gaseous HfCl3(NHMe), name: trichloro(methylamido)hafnium by binary-encounter-Bethe (BEB) theory on G0W0 levels//ωB97X-D3(BJ) (remark: not checked against measurements) -> 10 eV total electron ionisation (EI) cross-section 0.00255 Å², 12 eV total electron ionisation (EI) cross-section 0.275 Å², 15 eV total electron ionisation (EI) cross-section 2.77 Å², 20 eV total electron ionisation (EI) cross-section 7.59 Å², 30 eV total electron ionisation (EI) cross-section 13.9 Å², 50 eV total electron ionisation (EI) cross-section 18.8 Å²